{"formula": "Al₂As₄BIn", "sg": "Pm", "xc": "PBE0", "calculated smallest valence-to-conduction band gap at the same k-point [eV]": 1.932}